According to PBEsol, Ti2InC (space group P63/mmc) has a volume of 14.7 Å³ per atom.